At the GGA-PBEsol level, BCu2GaSSe3 [Pm] shows an alloy formation enthalpy from the Ama2 parent compounds Cu2GaBSe4 and Cu2GaBS4 of 2.992 meV per atom.